Crystal	System	Theory	Remark	C 1s core-level shift with respect to C bound to 3 H and N in gas-phase Hf(NMe2)4 [eV]
hydroxylated monoclinic HfO2(-111), with 2.3 terminal OH and 2.3 bridging OH per nm²	C atom (in C6H18HfN3O3; bonded to 3 H and N; one of 5 alike) of the adsorbed product of the step O-Hf(NMe2)3* + O3 → O-Hf(NMe2)2(NMeCH2-OOOH)* (earlier: Hf(NMe2)4 binds at O-H and loses NMe2 as HNMe2), coverage 0.76 per nm²	HSE06 ΔSCF on r2SCAN+rVV10 geometries	not checked against measurements; the product may have lower forms	-0.73